Calculated properties

Compound  System  Functional  Remark  Result
Ge on (001) Si with P substitution for either Ge or Si at the interface  1.69 × 10¹⁴ atoms per square centimeter  DFT (r2SCAN)  -  relative energy when substituting for Ge in the bulk-like region of Ge (main interface site = 0) 0.31 eV
Mn in place of Al or Ga at the interface of AlN on GaN(0001)  2.85×10¹⁴ per cm²  DFT (r2SCAN)  a nearly equal site gives another shift  dopant energy on the Ga sublattice deep inside GaN, relative to the primary interface site 0.03 eV; relative energy for Ga-site substitution in the 5th GaN atomic layer (main interface site taken as zero) 0.03 eV; solute energy measured from the principal interface site (substitutional for Ga, third GaN atomic plane) 0.02 eV; energy change on moving the impurity from the main interface site to the Ga site in the first atomic layer of GaN 0.01 eV; relative energy (Al site in the 2nd atomic layer of AlN vs. main interface site) 0.00 eV; dopant energy on the Al sublattice deep inside AlN, relative to the primary interface site -0.03 eV
Se substituting for P at the TiN(001)/InP(001) interface  1.43 × 10¹⁴ atoms per square centimeter  hybrid DFT (HSE06)  a lone dopant may differ; an idealized interface; the same calculation in r2SCAN failed its lab check on Si and Ge  dopant energy on the P sublattice deep inside InP, relative to the primary interface site 1.37 eV; solute energy measured from the principal interface site (substitutional for P, third InP atomic plane) 0.88 eV; energy change on moving the impurity from the main interface site to the P site in the first atomic layer of InP 0.00 eV
F_i at the Ge/Si(110) heterointerface  1.59 × 10¹⁴ atoms per square centimeter  hybrid DFT (HSE06)  -  interstitial energy in the silicon interior with respect to the main interface site -0.04 eV; energy of an interstitial at the interface relative to the main interface site 0.00 eV; interstitial energy in the germanium interior with respect to the main interface site 0.07 eV
N-for-Si substitution at the abrupt interface of SiO2 with (110)-oriented Si  1.59 × 10¹⁴ atoms per square centimeter  hybrid DFT (HSE06)  another sort of site lies lower; energies inside the oxide are probably several eV too high; an idealized interface; this method failed its lab check  relative energy when substituting for Si in the bulk-like region of Si (main interface site = 0) 2.28 eV; energy on the substitutional site in the first atomic layer of Si relative to the main interface site 0.00 eV; dopant energy on the Si sublattice deep inside SiO2, relative to the primary interface site 12.87 eV
O as an interstitial at the interface of NiSi(010) on Si(001)  1.69×10¹⁴ per cm²  DFT (r2SCAN)  another sort of site lies lower; an idealized interface; this method failed its lab check  interstitial energy in the silicon interior with respect to the main interface site 0.45 eV; energy of an interstitial at the interface relative to the main interface site 0.00 eV; energy of an interstitial in NiSi away from the interface, relative to the main interface site 2.88 eV; dopant energy on the Ni sublattice deep inside NiSi, relative to the primary interface site 1.56 eV
Ga in place of Si at the interface of CoSi2(001) on Si(001), sevenfold  1.69×10¹⁴ per cm²  DFT (r2SCAN)  another sort of site lies lower; a nearly equal site gives another shift; the contact is strongly strained; an idealized interface; this method failed its lab check  relative energy (Si site in the 2nd atomic layer of CoSi2 vs. main interface site) 0.16 eV; dopant energy on the Co sublattice deep inside CoSi2, relative to the primary interface site 0.52 eV; dopant energy on the Si sublattice deep inside CoSi2, relative to the primary interface site 0.41 eV
gallium replacing silicon at the interface between PtSi(001) and Si(001)  0.84 × 10¹⁴ atoms per square centimeter  DFT (r2SCAN)  an idealized interface; this method failed its lab check  relative energy when substituting for Si in the bulk-like region of Si (main interface site = 0) 1.19 eV; energy at the substitutional site in the seventh Si atomic layer relative to the main interface site 1.18 eV; relative energy (Si site in the 3rd Si atomic layer vs. main interface site) 0.86 eV; energy on the substitutional site in the first atomic layer of Si relative to the main interface site 0.23 eV; relative energy (Si site in the 2nd atomic layer of PtSi vs. main interface site) 0.00 eV; relative energy E_rel at the silicon site in the 4th atomic plane of PtSi (main interface site as reference) 0.03 eV
abrupt SiO2/Si(001) interface containing interstitial sodium  1.69 × 10¹⁴ atoms per square centimeter  DFT (r2SCAN)  energies inside the insulator are largely the cost of charging the slab; a lone dopant may differ; an idealized interface; this method failed its lab check  interstitial energy in the silicon interior with respect to the main interface site 2.17 eV; energy of an interstitial at the interface relative to the main interface site 0.00 eV; energy of an interstitial in SiO2 away from the interface, relative to the main interface site 0.84 eV
Pt segregated on the Ti site at the C49-TiSi2(131)/Si(111) contact interface  1.3 × 10¹⁴ atoms per square centimeter  DFT (r2SCAN)  another sort of site lies lower; an idealized interface; this method failed its lab check  relative energy when substituting for Si in the bulk-like region of Si (main interface site = 0) 1.55 eV; energy on the substitutional site in the first atomic layer of Si relative to the main interface site -0.84 eV; substitutional site energy on the Ti site in the first atomic layer of C49-TiSi2, relative to the main interface site 0.00 eV; E_bulk − E_interface for a substitutional dopant on the Si site of C49-TiSi2, with E_interface taken at the main interface site 0.60 eV; E_bulk − E_interface for a substitutional dopant on the Ti site of C49-TiSi2, with E_interface taken at the main interface site 2.33 eV
C49-TiSi2(021)/Si(110):S_Si, interface site  1.19 × 10¹⁴ atoms per square centimeter  hybrid DFT (HSE06)  another sort of site lies lower; the contact is strongly strained; an idealized interface; the same calculation in r2SCAN failed its lab check  relative energy when substituting for Si in the bulk-like region of Si (main interface site = 0) 2.40 eV; relative energy (Si site in the 3rd Si atomic layer vs. main interface site) 1.38 eV; energy on the substitutional site in the first atomic layer of Si relative to the main interface site 0.02 eV; energy of an interstitial at the interface relative to the main interface site -1.09 eV; substitutional site energy on the Si site in the fourth atomic layer of C49-TiSi2, relative to the main interface site 0.00 eV; E_bulk − E_interface for a substitutional dopant on the Si site of C49-TiSi2, with E_interface taken at the main interface site 1.34 eV
Bi-for-Ge/Si substitution at the CoSi2(001)/Si0.5Ge0.5(001) heterointerface  1.62 × 10¹⁴ atoms per square centimeter  DFT (r2SCAN)  the contact is strongly strained; a lone dopant may differ; an idealized interface; this method failed its lab check  dopant energy on the Si sublattice deep inside Si0.5Ge0.5, relative to the primary interface site 0.75 eV; dopant energy on the Ge sublattice deep inside Si0.5Ge0.5, relative to the primary interface site 0.71 eV; E(Si site, 7th Si0.5Ge0.5 atomic layer) − E(main interface site) 0.67 eV; solute energy measured from the principal interface site (substitutional for Si, third Si0.5Ge0.5 atomic plane) 0.41 eV; energy change on moving the impurity from the main interface site to the Si site in the first atomic layer of Si0.5Ge0.5 0.15 eV; energy change on moving the impurity from the main interface site to the Ge site in the first atomic layer of Si0.5Ge0.5 0.12 eV
P in place of Ge at the interface of PdGe(001) on Ge(111)  1.2×10¹⁴ per cm²  hybrid DFT (HSE06)  an idealized interface; the same calculation in r2SCAN failed its lab check  relative energy when substituting for Ge in the bulk-like region of Ge (main interface site = 0) 1.15 eV; relative energy (Ge site in the 3rd Ge atomic layer vs. main interface site) 0.66 eV; energy change on moving the impurity from the main interface site to the Ge site in the first atomic layer of PdGe 0.00 eV; dopant energy on the Ge sublattice deep inside PdGe, relative to the primary interface site 0.80 eV
substitutional Al on the Si site at the PtSi(110)/Si(111) interface  1.3 × 10¹⁴ atoms per square centimeter  DFT (r2SCAN)  an idealized interface; this method failed its lab check  relative energy when substituting for Si in the bulk-like region of Si (main interface site = 0) 1.93 eV; E(Si site, 6th atomic layer of Si) − E(main interface site) 1.84 eV; relative energy (Si site in the 3rd Si atomic layer vs. main interface site) 1.63 eV; energy on the substitutional site in the first atomic layer of Si relative to the main interface site 1.12 eV; energy change on moving the impurity from the main interface site to the Si site in the first atomic layer of PtSi 0.13 eV; solute energy measured from the principal interface site (substitutional for Si, third PtSi atomic plane) 0.00 eV
substitutional Ge on the Si site at the TiSi(101)/Si(001) interface  1.69 × 10¹⁴ atoms per square centimeter  hybrid DFT (HSE06)  an idealized interface; the same calculation in r2SCAN failed its lab check  relative energy when substituting for Si in the bulk-like region of Si (main interface site = 0) 0.07 eV; relative energy (Si site in the 3rd Si atomic layer vs. main interface site) 0.06 eV; energy at the substitutional site in the second Si atomic layer relative to the main interface site 0.04 eV; energy change on moving the impurity from the main interface site to the Si site in the first atomic layer of TiSi 0.00 eV; dopant energy on the Si sublattice deep inside TiSi, relative to the primary interface site 0.42 eV
C49-TiSi2(010)/Si(001):As_Si, interface site  1.69 × 10¹⁴ atoms per square centimeter  DFT (r2SCAN)  the contact is strongly strained; an idealized interface; this method failed its lab check  relative energy when substituting for Si in the bulk-like region of Si (main interface site = 0) 1.45 eV; E(Si site, 6th atomic layer of Si) − E(main interface site) 1.31 eV; relative energy (Si site in the 3rd Si atomic layer vs. main interface site) 1.03 eV; energy on the substitutional site in the first atomic layer of Si relative to the main interface site 0.59 eV; substitutional site energy on the Si site in the first atomic layer of C49-TiSi2, relative to the main interface site 0.00 eV; E_bulk − E_interface for a substitutional dopant on the Si site of C49-TiSi2, with E_interface taken at the main interface site 1.40 eV
substitutional P on the Ge site at the NiGe(101)/Ge(111) interface  1.79 × 10¹⁴ atoms per square centimeter  hybrid DFT (HSE06)  an idealized interface; the same calculation in r2SCAN failed its lab check  relative energy when substituting for Ge in the bulk-like region of Ge (main interface site = 0) 1.29 eV; relative energy (Ge site in the 3rd Ge atomic layer vs. main interface site) 0.93 eV; energy change on moving the impurity from the main interface site to the Ge site in the first atomic layer of NiGe 0.00 eV; dopant energy on the Ge sublattice deep inside NiGe, relative to the primary interface site 0.23 eV
Sn in place of Si at the interface of MoSi2(110) on Si(111)  1.95×10¹⁴ per cm²  hybrid DFT (HSE06)  a nearly equal site gives another shift; the contact is strongly strained; an idealized interface; the same calculation in r2SCAN failed its lab check  relative energy when substituting for Si in the bulk-like region of Si (main interface site = 0) 0.49 eV; relative energy (Si site in the 3rd Si atomic layer vs. main interface site) 0.36 eV; energy change on moving the impurity from the main interface site to the Si site in the first atomic layer of MoSi2 0.00 eV; dopant energy on the Si sublattice deep inside MoSi2, relative to the primary interface site 2.27 eV
substitutional Ga on Ge or Si sites at the Si0.5Ge0.5/Si(001) interface  1.69 × 10¹⁴ atoms per square centimeter  hybrid DFT (HSE06)  the alloy is an ordered stand-in  relative energy when substituting for Si in the bulk-like region of Si (main interface site = 0) 0.31 eV; relative energy (Ge site in the 2nd atomic layer of Si0.5Ge0.5 vs. main interface site) 0.06 eV; relative energy (Si site in the 2nd atomic layer of Si0.5Ge0.5 vs. main interface site) 0.00 eV; dopant energy on the Si sublattice deep inside Si0.5Ge0.5, relative to the primary interface site -0.06 eV
Al in place of Ge or Si at the interface of Ge on Si0.25Ge0.75(001)  1.59×10¹⁴ per cm²  hybrid DFT (HSE06)  the alloy is an ordered stand-in  dopant energy on the Si sublattice deep inside Si0.25Ge0.75, relative to the primary interface site 0.12 eV; energy on the substitutional site in the first atomic layer of Ge relative to the main interface site 0.01 eV; energy at the substitutional site in the second Ge atomic layer relative to the main interface site 0.00 eV; relative energy when substituting for Ge in the bulk-like region of Ge (main interface site = 0) -0.03 eV
substitutional Te on the Ge site at the NiGe(101)/Ge(111) interface  1.79 × 10¹⁴ atoms per square centimeter  DFT (r2SCAN)  an idealized interface; this method failed its lab check  relative energy when substituting for Ge in the bulk-like region of Ge (main interface site = 0) 2.55 eV; E(Ge site, 6th atomic layer of Ge) − E(main interface site) 2.37 eV; relative energy (Ge site in the 3rd Ge atomic layer vs. main interface site) 1.64 eV; energy on the substitutional site in the first atomic layer of Ge relative to the main interface site 1.20 eV; energy change on moving the impurity from the main interface site to the Ge site in the first atomic layer of NiGe 0.00 eV; dopant energy on the Ge sublattice deep inside NiGe, relative to the primary interface site 1.25 eV
O in an interstitial position at the interface of a C54-phase TiSi2(311) film with Si(111)  1.3 × 10¹⁴ atoms per square centimeter  DFT (r2SCAN)  the contact is strongly strained; an idealized interface; this method failed its lab check  interstitial energy in the silicon interior with respect to the main interface site 0.64 eV; energy of an interstitial at the interface relative to the main interface site 0.00 eV; energy of the impurity on an interstitial site within the C54-phase TiSi2 interior, measured from the main interface site 1.80 eV
oxygen interstitial at the interface between type-A NiSi2(111) and Si(111)  1.95 × 10¹⁴ atoms per square centimeter  DFT (r2SCAN)  an idealized interface; this method failed its lab check  interstitial energy in the silicon interior with respect to the main interface site -0.07 eV; energy of an interstitial at the interface relative to the main interface site 0.00 eV; energy of an interstitial in NiSi2 away from the interface, relative to the main interface site 1.45 eV
substitutional Sb on Ge or Si sites at the Si0.75Ge0.25/Si(110) interface  1.19 × 10¹⁴ atoms per square centimeter  DFT (r2SCAN)  the alloy is an ordered stand-in  relative energy when substituting for Si in the bulk-like region of Si (main interface site = 0) 0.01 eV; relative energy when substituting for Si in the 5th Si atomic layer (main interface site = 0) 0.01 eV; relative energy (Si site in the 3rd Si atomic layer vs. main interface site) 0.01 eV; energy at the substitutional site in the second Si atomic layer relative to the main interface site 0.01 eV; energy on the substitutional site in the first atomic layer of Si relative to the main interface site 0.01 eV; energy change on moving the impurity from the main interface site to the Ge site in the first atomic layer of Si0.75Ge0.25 0.00 eV